Calculated properties

| Crystal | Symmetry | Method | Result |
|---|---|---|---|
| InRhNiTi | I4̄m2, No. 119 | DFT-r2SCAN | B_0 177 GPa |
| MnZnTl₂Br₆ | I4, No. 79 | r2SCAN+U+rVV10 | energy offset ΔE to the next same-spin valence band 0.12 eV |
| AuThSi | P6̄m2, No. 187 | DFT-r2SCAN | D(E_F) 0.76 per eV per atom |
| ZnMnIrO6 | P-31c | r2SCAN+U | B_0 155 GPa |